First-principles data

## Al₂Mg₅Ti (C222)
LDA results
remark: doubtful
formation energy referenced to the I4/mmm phases of Ti₃Al and Mg₃Al: 86.95 meV atom⁻¹